DFT results

- product complex for the gas-phase ligand-exchange reaction NiCl2 + AlH(CH3)2 → NiHCl + Al(CH3)2Cl, triplet state: ωB97M-V//ωB97X-D3(BJ) (remark: not checked against measurements) ΔH_298 with respect to the isolated reactants -177.2 kJ/mol
- interstitially incorporated Sn in amorphous Ti35Al15N50, geometry-optimized from the largest cavities, site average: r2SCAN meta-GGA (remark: this method missed its lab check; a learned potential made the glass; other atoms move most in some hops; single hops understate the barrier to diffusion) energy barrier of the most facile single hop 2.09 eV, saddle-point energy of the lowest-barrier hop relative to bulk Sn 3.94 eV
- EtSH adsorbed on α-cristobalite SiO2(101) with 4.9 Cl per nm², molecular adsorption, coverage 0.61 nm⁻²: ωB97M-V//r2SCAN+rVV10 (remark: not checked against measurements) E_ads (negative for stable adsorption) -0.34 eV
- acid dissociation [Pb(C4H5O6)(H2O)4]⁺ ⇌ [Pb(C4H4O6)(H2O)] + 3 H2O + H⁺ in water, ligand, in any protonation state: L-tartrate: PBE0-D3(BJ)/SMD//B3LYP-D4 with no outer waters and a literature proton hydration energy (remark: the same calculation in ωB97M-V/SMD missed its lab check; the method's mean absolute error on like measurements is 4.1 log units) −log Ka at 25 °C -0.5